substrate-free Hf₀.₅Zr₀.₅O₂ film 4 cation layers thick, cut parallel to the (001) plane of the tetragonal P42/nmc crystal, indexed on a 3.6 × 3.6 × 5.2 Å cell, Hf and Zr in alternate planes, in-plane lattice relaxed, with areas as cut, bare by one-shot HSE06 on r2SCAN+rVV10 orbitals and geometries (remark: not checked against measurements) => energy of the crystal that it was cut from relative to the bulk monoclinic (P21/c) phase 125.5 meV per cation
substrate-free HfO₂ film 5 cation layers thick, cut parallel to the (101) plane of the tetragonal P42/nmc crystal, nitrogen incorporated at both surfaces, 1 × (2 N replacing 3 O) per side in each 45 Å² surface cell, axes of the 3.6 × 3.6 × 5.2 Å cell by PBEsol on r2SCAN+rVV10 geometries (remark: not checked against measurements) => energy of the crystal that it was cut from relative to the bulk monoclinic (P21/c) phase 134.8 meV per cation
free-standing (111) slab of polar orthorhombic (Pca21) ZrO₂ with 6 cation layers, polar axis along c, clean surfaces by r2SCAN+rVV10 (remark: not checked against measurements) => energy of the crystal that it was cut from relative to the bulk monoclinic (P21/c) phase 34.8 meV per cation, vacuum level at the polarization's positive face minus that at its negative face -1.84 eV